Simulation summary

gas-phase NH₂ elimination from Ru(NH₂)₃⁻ yielding Ru(NH₂)₂⁻; ωB97M-V//ωB97X-D3(BJ) (remark: not checked against measurements; a structure keeps a stray imaginary mode); dissociation energy at 0 K 2.73 eV
(001) face of bare monoclinic WO₃, ordered monolayer of the phosphonic acid C12H11O3P (R-PO(OH)2 → RPO3H* + H*, R = biphenyl-4-yl, H* on a surface anion), 3.69 molecules/nm², 2 per cell; r2SCAN+rVV10 on rev-vdW-DF2 geometries (remark: not checked against measurements; protons moved, so the layer isn't quite the equation's product); reaction energy per molecule (from the uncoated surface and the gas, negative if favourable) -2.78 eV
SrPtIn₄ (space group #63), r2SCAN-relaxed structure, a < c < b; GGA-PBEsol; ballistic conductance per area (across the (111) plane) 0.467 ×10¹⁵ S/m²
an O vacancy with added H and F near the interface of amorphous HfO2 on amorphous InGaZn4O7, 0.2 Å into the amorphous HfO2 from interface 1; r²SCAN (remark: one site in one model; this method missed its lab check); O-H bond length (charge state +2) 0.982 Å; harmonic O-H stretch wavenumber (charge state +2) 3382 cm-1; anharmonic O-H stretch wavenumber (charge state +2) 3090 cm-1; harmonic O-D stretch wavenumber (charge state +2) 2462 cm-1; anharmonic O-D stretch wavenumber (charge state +2) 2309 cm-1
gaseous Nb(NtBu)H, name: (tert-butylimido)hydridoniobium; CCSD(T)//ωB97X-D3(BJ) (remark: not checked against measurements); vertical ionization energy 6.59 eV; adiabatic ionization energy 6.54 eV; vertical electron affinity 0.77 eV
gaseous SiEtCl3⁺, doublet, cation of: trichloro(ethyl)silane; ωB97X-D3(BJ); Si-C distance (center to ligand) 2.171 Å; Si-Cl distance (center to ligand) 1.979 Å; smallest C-Si-Cl angle 101 degrees; largest C-Si-Cl angle 102 degrees; Cl-Si-Cl angle 116 degrees
bare W(110) slab, reaction HfCp(OMe)3 → Hf(C5H5)(OMe)2* + OMe* (HfCp(OMe)3 = (cyclopentadienyl)trimethoxohafnium), 1.13 nm² supercell, gas pressure 10 Pa; transition-state theory on rev-vdW-DF2//r2SCAN+rVV10 (remark: this method missed its lab check on sticking probabilities; the product can fall back, so it assumes a further step that takes 1 s); log10 of the net rate per site in s⁻¹, ignoring competing reactions (150 °C) 1.1; log10 of the net rate per site in s⁻¹, ignoring competing reactions (250 °C) 0.9; log10 of the net rate per site in s⁻¹, ignoring competing reactions (350 °C) 0.8; log10 of the net rate per site in s⁻¹, ignoring competing reactions (450 °C) 0.8
Nb₅B₆ (space group #65), r2SCAN-relaxed structure, a < c < b; LAK + Boltzmann transport with a constant mean free path (remark: not checked against measurements); transverse orbital magnetoresistance Δρ/ρ (averaged over three axes, with field times mean free path at 100 T nm) 2.2 %; transverse orbital magnetoresistance Δρ/ρ (averaged over three axes, with field times mean free path at 1000 T nm) 53 %; longitudinal orbital magnetoresistance Δρ/ρ (averaged over three axes, with field times mean free path at 100 T nm) 0.88 %; longitudinal orbital magnetoresistance Δρ/ρ (averaged over three axes, with field times mean free path at 1000 T nm) 15 %
the aqueous cleavage of the Si-O bond of Si(OSiH3)(OH)F-OSiH3 (a cluster model of SiO2) by water (helped by H3PO4), 3 further explicit waters, etchant at 1 mol/L, associative path; B3LYP-D4/C-PCM (remark: this method missed its lab check); Gibbs energy rise at 25 °C (between the two points that set ωB97M-V's barrier) 59.0 kJ/mol
Si₀.₅Ge₀.₅(100)-(2×1) slab with every dimer atom bonded to a single Cl, etch step (*Ge)(*Si)SiCl2 + Cl2(g) → (*Si)SiCl3 + *GeCl (Cl2 breaking the Si-Ge back bond; once the site has reacted with 1 Cl2), 1.22 nm^2 surface supercell; HSE06-D3(BJ)//r2SCAN+rVV10 (remark: not checked against measurements; includes the strain of a crowded layer; one random arrangement of the alloy; other bonds change too); reaction energy (from the separated reactants to the product, at the best site found) -2.15 eV
MoH₂ on the Si-terminated (110) surface of Mo₃Si; rev-vdW-DF2; shortest bond from adsorbate Mo to surface Mo 2.47 Å; shortest bond from adsorbate Mo to surface Si 2.47 Å; shortest bond from adsorbate H to surface Si 1.77 Å; shortest bond from adsorbate H to surface Mo 1.88 Å; longest Mo-H bond length within the adsorbate 1.88 Å
titanium mononitride(210) surface (space group #225), N atom 0.94 Å beneath the outermost atom of a relaxed 1×1 slab, Ti–N-terminated on both sides, thickness 16.1 Å, interlayer spacing 0.95 Å at the cleavage plane; r²SCAN (remark: r2SCAN probably overstates the clean faces' magnetism); outward displacement from the bulk site 0.01 Å; lateral displacement from the bulk site 0.05 Å; Bader charge -1.72 e; shortest N-Ti distance 1.893 Å
two-dimensional GeSe monolayer with the SnS-type lattice, at +4% strain along the armchair axis with the other axis held, in a form with the polar displacement turned along the zigzag axis, on the polar form's lattice; r2SCAN+rVV10 (remark: not checked against measurements); energy relative to the polar form 743.50 meV per 4-atom cell
formation of the C(OH)⁺/O⁻ ion pair in electron collisions with free HOCO molecules, parent molecule: hydroxyformyl radical; ωB97M-V//ωB97X-D3(BJ) (remark: not checked against measurements); thermochemical threshold energy at 0 K 12.99 eV
the reaction CCCHCCC* → CHCCC* + C2* on Mo(321); RPBE//rev-vdW-DF2; activation barrier from the adsorbed reactant 0.85 eV
monoclinic hafnium dioxide, O-site Te, at the O site with 4 Hf neighbors (average distance 2.20 Å), spin moment 1 μB in the +5 charge state and 0 μB in the +4 charge state, with the +5 charge state in a metastable structure; HISS (remark: it has rearranged away from the named sites; one charge is never the lowest (negative U); an unsure charge correction; the host also self-traps holes; such values missed their lab check); vertical emission energy if radiative (hole capture at charge +4) 0.10 eV; vertical photoionization energy (hole release from charge +5) 2.36 eV
hafnium mononitride (space group #225), O bound to the Hf vacancy, O coordinated by 3 Hf and 4 N; r²SCAN; vibrational energy ħω of O in the fixed host (lowest of three modes) 62 meV; vibrational energy ħω of O in the fixed host (middle of three modes) 80 meV; vibrational energy ħω of O in the fixed host (highest of three modes) 80 meV
diamond cubic elemental silicon, interstitial Cd, charge +1, spin 1/2, about Td symmetry, nucleus: Si with 4 Si at 2.35 to 2.36 Å, 4.72 Å from the atom with the most spin, mean of 4 alike; DD-PBE0 on HSE06 geometries (remark: this charge is never the stable one; probably depends on the cell's size; the isotropic part lacks core polarization); isotropic ²⁹Si hyperfine coupling a -18.5 MHz; axial ²⁹Si hyperfine coupling b (A∥ = a + 2b) -0.26 MHz
elementary step acac* + N₂H₄* -> Hacac* + NH₂NH* on the Ru(101̄1) surface, Hacac: acetylacetone (enol), acac: acetylacetonate; r2SCAN+rVV10//rev-vdW-DF2 (remark: the same calculation in rev-vdW-DF2 missed its lab check; the barrier may be too low, as DFT didn't follow the whole path); activation barrier from the separately adsorbed reactants 0.92 eV
shorted PbTiO₃-based FeCAP (P4mm phase, (001) orientation) with Pt(001) electrodes, 25 cation planes thick, ending in PbO, fcc Pt strained to fit the film, abrupt single-domain model, planes counted from the interface that the polarization points away from; r2SCAN+rVV10 (remark: not checked against measurements); density of states at the Fermi level in cation plane 1 0.13 per eV per cation; density of states at the Fermi level in cation plane 2 0.033 per eV per cation; density of states at the Fermi level in cation plane 3 0.0047 per eV per cation; density of states at the Fermi level in cation plane 4 0.0012 per eV per cation; density of states at the Fermi level in cation plane 5 0.00014 per eV per cation; density of states at the Fermi level in cation plane 6 4.3e-05 per eV per cation
B substituting for Si at the coincidence interface of tetragonal WSi2(110) with Si-terminated 3C-SiC(111), 0.71 nm² of interface per solute atom, surface cell ratio 4:9, relative rotation 0.2°, residual SiC strain -1.7% / -2.5%; GGA-PBEsol (remark: the same calculation in r2SCAN missed its lab check; an idealized interface, with no sites tried inside the SiC); Rice-Wang change in the work of separation per solute atom (negative if embrittling) (solute on the WSi2 fracture surface) -0.10 eV
TiN(111)/orthorhombic Hf₀.₅Zr₀.₅O₂/TiN(111) stack with 5.6 additional O atoms per nm², added C atom (bonded to 3 Ti at 2.08 to 2.21 Å and 2 Hf at 2.12 to 2.24 Å; 1.4 Å outside the electrode's outer plane that the polarization points towards) at C on O's site (1.4 Å outside the electrode's outer plane that the polarization points towards) in a stack; PBEsol ΔSCF on r2SCAN geometries (remark: atoms' shifts narrowly missed their lab check; one small model of the interface; the oxide has a head-to-head domain wall; the oxide's binding energies are probably too high); core-level C 1s binding energy (from the Fermi level, calibrated to one measured line) 282.46 eV
attack by two HF(aq) on the SiN_x model cluster SiF₃-N(SiH₃)₂ with rupture of the Si–N bond, 3 more waters included explicitly, 1 mol dm⁻³ etchant with its components already associated, proceeds associatively; r2SCAN-D4/SMD//B3LYP-D4 (remark: this method missed its lab check); Gibbs energy of the reactant complex relative to the separated reactants (25 °C) 24.5 kJ/mol; Gibbs energy of the first transition state relative to the separated reactants (Si-F forms and 2 H transfers, 25 °C) 32.8 kJ/mol; Gibbs energy of the first intermediate relative to the separated reactants (adduct, 25 °C) 5.7 kJ/mol; Gibbs energy of the second transition state relative to the separated reactants (H transfer, 25 °C) 14.3 kJ/mol; Gibbs energy of the second intermediate relative to the separated reactants (adduct, 25 °C) 8.1 kJ/mol; Gibbs energy of the third transition state relative to the separated reactants (Si-O forms, 25 °C) 18.1 kJ/mol
O vacancy near the HfO₂-on-Si(001) interface after H addition to the defect, 0.3 Å into the amorphous HfO2 from interface 1, the upper (001) face of Si against HfO2; r²SCAN (remark: one site in one model; one charge is only metastable; the passivant doesn't stay bonded at the defect; its depth differs with its charge; the same calculation in HSE06 missed its lab check); transition level above valence band of Si (+1/0) 1.31 eV; transition level above valence band of Si (+1/-1) 0.85 eV
electrode reaction [SnCl₃(H₂O)₃]⁺ + 2 e⁻ = [SnCl₃]⁻ + 3 H₂O in water; ωB97M-V/C-PCM//B3LYP-D4 with no outer waters and a literature proton hydration energy (remark: the same calculation in ωB97M-V/SMD missed its lab check); standard reduction potential vs SHE 0.89 V
Bi_3 on tetragonal W₂N (β-Mo₂N type), clean (001) surface, without surface reaction; GGA-PBEsol (remark: the same calculation in r2SCAN+rVV10 missed its lab check; the surface is metastable, as it has a lower form); energy of the heaped or upright form less the flat-lying form 3.50 eV
H⁻ + CBrI dissociation channel of isolated CHBrI⁻; ωB97M-V//ωB97X-D3(BJ) (remark: not checked against measurements); dissociation energy at 0 K 4.87 eV
oxygen vacancy near the a-SiO₂/a-InGaZnO₄ interface, 3.1 angstroms inside the InGaZnO₄ (amorphous) from interface 2; HISS (remark: one site in one model; shallow levels aren't counted; a lower structure may be missing); stable charge with the Fermi level at the VBM of amorphous InGaZnO4 2 e; stable charge with the Fermi level at the CBM of amorphous InGaZnO4 0.00 e
gas-phase reaction ZnF2 → ZnF + F; a collision-limit estimate on ωB97M-V//PBE0-D3(BJ) (remark: not checked against measurements); log10 of an upper bound on the high-pressure rate constant in s⁻¹ (200 °C) -37.8; log10 of an upper bound on the high-pressure rate constant in s⁻¹ (300 °C) -28.2; log10 of an upper bound on the high-pressure rate constant in s⁻¹ (400 °C) -21.4
amorphous Ga2O3, O atom (bonded to 3 Ga; 3.24 Å from the defect) at an O vacancy (charge 0; the missing O was bonded to 3 Ga; nearest metals Ga at 1.4 Å, Ga at 1.5 Å, Ga at 2.3 Å, Ga at 3.2 Å and Ga at 3.6 Å); LAK on r2SCAN geometries (remark: such values missed their lab check; a learned potential made the glass); quadrupole coupling C_Q of ¹⁷O 5.23 MHz
hydroxylated (-111) surface of monoclinic ZrO₂, with 4.5 bridging OH groups per nm², reaction O-H* + MoCl5 → O-MoCl4* + HCl at a full inhibitor layer of butanethiol (bound by BuSH + OH* → C4H9S* + H2O; 3.0 per nm²), simulation cell cross-section 1.33 nm²; r2SCAN+rVV10 (remark: not checked against measurements); reaction energy (from the separated reactants to the separated products) -1.03 eV
N_O defect in a-In-Ga-Zn-O with a cation ratio of In:Ga:Zn = 2:1:3, on a threefold O site with Zn (1.88, 1.92 Å) and In (2.04 Å) neighbors in the defect-free host, Fermi energy at the conduction band edge, with respect to ½N₂ and ½O₂; HISS (remark: a learned potential made the glass; not checked against measurements, and a related check on crystals missed; one site in one model); formation energy (charge -1) 4.20 eV